Computed values

With HSEsol, we obtain for Si-site Ga adjacent to an interstitial Li atom (Ga_Si–Li_i) in alpha-quartz O2Si in P3_221 (in its lowest form at each charge) (remark: not checked against measurements) a P_min (q = 0), lowest principal value of the elastic dipole tensor P_ij (P > 0 for expansion) of 1.2 eV, a middle principal value of the elastic dipole tensor P_ij at q = 0 (positive = expands the crystal) of 1.8 eV and a largest principal value of the elastic dipole tensor in charge state 0 (positive for lattice expansion) of 6.0 eV.

Calculations on a hexagonal wurtzite Ga0.67Sc0.33N(0001) slab between the V-terminated (111) surfaces of two VN electrodes shorted together (8 cation planes thick, ordered alloy with zigzag chains of the rarer cation, rock-salt VN strained to fit the film, single domain) with r2SCAN+rVV10 (remark: the same calculation in HSE06 missed its lab check; an interface reacted; rough, as the potential in the film isn't linear) yield an electron barrier Φ_e at the interface with negative bound polarization charge of 1.17 eV, a φ_Bn at the interface where P points from the film into the electrode of 1.21 eV, a hole barrier height for polarization directed away from the interface of 2.26 eV and a φ_Bp at the interface where P points from the film into the electrode of 2.22 eV.

Calculations on bond cleavage in AlI3* yielding AlI2* and I* on the Al/Rh-terminated (110) facet of RhAl decorated with Rh adatoms at 15.8 nm⁻² (1.01 nm² cell) with r2SCAN+rVV10//rev-vdW-DF2 (remark: the same calculation in rev-vdW-DF2 missed its lab check on clean surfaces' barriers; the surface itself rearranges) yield an apparent activation energy relative to the gas-phase reactant of -5.24 eV.

With RPBE on rescaled r2SCAN geometries, we obtain for the B-C pair (interstitial B and interstitial C) in Mo in Im-3m (108-site supercell, 1.64 Å apart, sharing 3 host neighbours, B beside 6 Mo, C beside 6 Mo) (remark: not checked against measurements; the interaction reaches far, so further shells and periodic images may matter) an E_b (positive if bound) of -0.129 eV.

With RPBE ΔSCF on r2SCAN+rVV10 geometries, we obtain for a surface Ir atom (bonded to 9 Ir, and to Cl of the adsorbate; 0.1 Å above the adsorbate-free surface's top heavy atom; one of 2 alike) beside intact adsorbed NbCl5 on bare Ir(111) (coverage 0.98 per nm²) (remark: its lab check passed, but had no case like this) an Ir 4f7/2 core-level binding energy (CLBE, Fermi-level reference, aligned to one measured peak) of 60.63 eV and an Ir 4f7/2 BE shift from the substrate signal of -0.18 eV.

Calculations on an O atom (bonded to 3 Ga; 3.75 Å from the defect) at interstitial H (charge +1; as a hydroxyl; nearest metals Zn at 2.3 Å, Ga at 2.4 Å, Zn at 2.8 Å, Ga at 3.0 Å and Ga at 3.1 Å) in amorphous Ga-Zn oxide (Ga:Zn = 2:1) with LAK on r2SCAN geometries (remark: such values missed their lab check; a learned potential made the glass) yield a ¹⁷O C_Q of 5.22 MHz.

With PBEsol, we obtain for the band of the bend of OH bonded to two Hf (one mode per cell) at the reacting site after the step O-MoF5* + H2O → O-MoF4(OH)* + HF (earlier: MoF6 binds at O-H and loses F as HF) on hydroxylated (-111) face of monoclinic-phase HfO2 with singly coordinated OH at 2.3 nm⁻² and bridging OH at 2.3 nm⁻² (1.3 nm² cell) (remark: not checked against measurements; other bonds also changed, which the equation doesn't show; the product may have lower forms) an IR intensity per cell with the field normal to the surface of 5.0 km/mol.

Calculations on the cleavage of adsorbed diethylaluminum cyclopentadienyl into Al(C2H5)(Cp)* and C2H5* on the Al/Co-terminated (110) surface of CoAl with r2SCAN+rVV10//rev-vdW-DF2 (remark: the same calculation in rev-vdW-DF2 missed its lab check; an adsorbate's ring lies on the surface, and has nearly left its metal; the program warned about an electronic state; the slab's lower magnetic state isn't used; the top lies below the separated reactants or products) yield a forward barrier E_a,fwd, referenced to the adsorbed reactant of -0.02 eV.

With r2SCAN+rVV10 on rev-vdW-DF2 geometries, we obtain for an ordered monolayer of the thiol C11H25NS (R-SH → RS* + ½ H2, R = 11-aminoundecyl) on unmodified copper (100) (5.26 molecules per nm², 2 per cell) (remark: not checked against measurements) a φ (uncoated substrate) of 4.66 eV.

Calculations on the reaction Nb(CH3)3Cl2* → Nb(CH2)(CH3)2Cl2* + H* on Si-terminated NbSi2(10-12) precovered with 9.8 H per nm² (1.53 nm² cell) with rev-vdW-DF2 (remark: the surface itself rearranges; the layer rearranges into a higher form than its reference, and a lower one may exist) yield a transition-state C–H bond length for the bond being broken of 1.72 Å, an imaginary frequency of the transition state (magnitude, rigid slab) of 753 1/cm, a net Bader charge on the adsorbate in the activated complex of -1.52 e and a ZPVE correction to the forward barrier height of -0.13 eV.

Calculations on a slab of hexagonal wurtzite ZnO(0001) in contact on both sides with the Mo-terminated surface of short-circuited MoN(0001) electrodes (8 cation planes thick, NiAs-type MoN strained to fit the film, single domain, at the interface that the polarization points away from) with r2SCAN+rVV10 (remark: not checked against measurements; an interface reacted) yield a distance between the film's outermost cation plane and the first electrode plane of 2.75 Å, an intralayer buckling of the electrode's 1st layer of 0.08 Å, an areal charge density σ of the nearer electrode half from Bader analysis of 7.64 e/nm², a ⟨q_Bader⟩ of the film's outermost O atoms of -1.18 e and a furthest extent of the film's oxygen beyond its last cation layer towards the electrode of 1.48 Å.

Calculations on *AlCl2I → *AlClI + *Cl on NiAl(100) (Al-terminated) with optB88-vdW//rev-vdW-DF2 (remark: the same calculation in rev-vdW-DF2 missed its lab check) yield a forward barrier E_a,fwd, referenced to the adsorbed reactant of 0.27 eV and an apparent activation energy relative to the gas-phase reactant of -2.70 eV.

Calculations on a Si atom (in Cl5H5HfN3Si2; bonded to 3 Cl and Si) of the adsorbed product of the step Hf-N-H* + Si2Cl6 → Hf-N-Si(SiCl3)Cl2* + HCl (earlier: HfCl4 binds at N-H and loses Cl as HCl, then NH3 replaces the grafted group's Cl with NH2, releasing HCl (three times); SiCl3 = trichlorosilyl) on β-Si3N4 (0001) facet functionalized with NH2 at 6.0/nm² and NH at 6.0/nm² (coverage 0.67 per nm²) with r2SCAN on r2SCAN+rVV10 geometries (remark: the product may have lower forms) yield a ground-state QTAIM charge of Si of 1.72 e, a Bader charge of Si with the core hole (hole charge included) of 1.27 e and an adsorbate Bader electron gain in the core-hole state (overstates charge transfer) of 0.13.

Calculations on In grain-boundary diffusion in the (10-12)[1-210] symmetric tilt GB of HCP Ru with PBEsol (remark: the same calculation in r2SCAN missed its lab check) yield a ΔE_seg (reference: most stable solute site in bulk Ru, negative = segregation favored) of -0.70 eV.

Calculations on Al-site Hf adjacent to Al-site Ti (Hf_Al–Ti_Al) in wurtzite AlN (in its lowest form at each charge) with HSE06 (remark: the spin is unsure; not checked against measurements) yield a relaxation volume of the defect with charge -1, electron chemical potential at the VBM of 16.2 Å3, a relaxation volume for q = -1, E_F at the CBM of 9.2 Å3, a formation energy shift per percent of tensile biaxial (001) strain, q = -1, at E_F = E_V of -449 meV/%, a rate of change of the formation energy with uniaxial-stress tensile strain along [100], q = -1, Fermi energy at the valence band edge, lowest value over orientations of -187 meV/% and a maximum strain derivative of the defect formation energy over orientations, uniaxial tension along [100], charge state -1, Fermi level at the VBM of -118 meV/%.

Calculations on CF2 on fluorinated hexagonal-phase La2O3(0001) with F at a surface density of 15.0 nm⁻² (coverage 0.83 per nm², intact) with rev-vdW-DF2//r2SCAN+rVV10 (remark: not checked against measurements; one of several forms of this termination; the surface is metastable, as it has a lower form) yield a binding energy to the surface (negative if bound) of -0.47 eV.